compound  space group  system  method  remark  result
PdCuSn  I4/mmm  (001) facet, t_film = 20.3 Å  r²SCAN+SOC  doubtful  density of states within about 0.2 eV of the Fermi level 0.428 states/eV per atom
MgBe2Te3  Cc  (010) facet, t_film = 6.3 Å  HSE  -  ionization potential 5.77 eV
Ta2NbWCo8  P3m1  neutral Co monovacancy (site 4 of 4), 36-atom host supercell, chemical potentials taken from the elemental phases  HSE  doubtful: it includes the strain energy of another functional's geometry  defect formation energy 1.17 eV
Hf2NbAl  Cmcm  -  PET-OMAD-S (machine-learned potential)  -  energy of formation -0.22 eV per atom